Simulation summary

r2SCAN meta-GGA predicts that AuPtNb (P4/nmm, No. 129) has an average volume per atom of 16.7 Å³/atom.
HSE06+D3 gives Al₂CuTlTe₄ (Amm2, No. 38) an average volume per atom of 29.4 Å³/atom.
r²SCAN+rVV10 gives Ga₂BaTe₄ (P4/nbm, No. 125) an average volume per atom of 34.7 Å³/atom.
r2SCAN meta-GGA gives GaIr₃ (Pm-3m, No. 221) an average volume per atom of 14.2 Å³/atom.